Computed values

| Crystal | Space group | Case | Functional | Result |
|---|---|---|---|---|
| FeCo2B | Pnma | - | WC | DOS near E$_{F}$ (about ±0.4 eV) 0.897 states/eV per atom; spin polarization P close to the Fermi level -54.23 %; maximum local spin moment 2.240 Bohr magnetons |
| SrHfMo$_{2}$P$_{6}$ | Pma2, #28 | biaxial ε$_{∥}$ = +1.5%, (001) plane | DFT-PBE | DOS near E$_{F}$ (about ±0.4 eV) 0.419 states/eV per atom |
| SnCd$_{2}$Zn$_{3}$O$_{6}$ | P3m1, #156 | - | DFT (LDA) | DOS near E$_{F}$ (about ±0.4 eV) 0.076 states/eV per atom |
| VZr$_{7}$N$_{8}$ | P$\bar{3}$m1, #164 | at the lattice parameters of VMo$_{7}$N$_{8}$ | DFT-PBEsol | DOS near E$_{F}$ (about ±0.4 eV) 0.435 states/eV per atom; spin polarization P close to the Fermi level 1.18 %; maximum local spin moment 0.530 Bohr magnetons |
| Ba$_{3}$EuSi$_{8}$ | Cmmm, #65 | - | DFT-PBEsol | DOS near E$_{F}$ (about ±0.4 eV) 0.699 states/eV per atom; spin polarization P close to the Fermi level 27.25 %; maximum local spin moment 6.520 Bohr magnetons |
| Nb$_{6}$WC$_{2}$N$_{5}$ | P3m1, #156 | - | DFT-PBE | DOS near E$_{F}$ (about ±0.4 eV) 0.290 states/eV per atom |
| Ta$_{2}$V$_{3}$Si | P6$_{3}$/mmc, #194 | +4.5% biaxial strain parallel to (0001), zero out-of-plane strain | DFT-PBE | DOS near E$_{F}$ (about ±0.4 eV) 1.151 states/eV per atom; E$_{strained}$ − E$_{unstrained}$ 67.40 meV/atom; avg. in-plane stress (+ = tension) 14.53 GPa |
| In$_{4}$NPAs$_{2}$ | Cm, #8 | Cm atomic arrangement with 46% mixed pairs | DFT (r2SCAN) | DOS near E$_{F}$ (about ±0.4 eV) 0.068 states/eV per atom |